Calculated properties

shorted metal-ferroelectric-metal structure of Pca2_1 Hf0.5Zr0.5O2(001) with W(110) as top and bottom electrodes, 8 cation planes thick, ordered alloy, bcc W strained to fit the film, abrupt single-domain model, polarization counted from cubic fluorite, with 1/2 O removed and 1/2 N added for each outermost cation at its top interface, polarized away from the top interface, at the interface that the polarization points away from
functional: r2SCAN+rVV10
remark: not checked against measurements
z(outermost O) − z(outermost cations) in the film (z pointing outward): 1.57 Å

a shorted capacitor of polar (Pca21) Hf0.5Zr0.5O2 (111) between Ru(0001) electrodes, 6 cation planes thick, ordered alloy, hcp Ru strained to fit the film, abrupt single-domain model, polarization counted from cubic fluorite, with 1/2 O removed and 1/2 N added for each outermost cation at its top interface, polarized toward the top interface, at the interface that the polarization points toward
functional: r2SCAN+rVV10
remark: not checked against measurements
z(outermost O) − z(outermost cations) in the film (z pointing outward): 0.47 Å